DFT results

PBEsol on HSE06 geometries run on hexagonal La2O3 (space group P-3m1), Hf on La's site next to a vacancy of La, charge -3, spin 1/2, about C1 symmetry, nucleus: La with 7 O at 2.38 to 2.82 Å, with the most spin (remark: not fully relaxed; probably depends on the cell's size; the isotropic part lacks core polarization) finished: isotropic ¹³⁹La hyperfine coupling a = 16.7 MHz, axial ¹³⁹La hyperfine coupling b (A∥ = a + 2b) = 7.26 MHz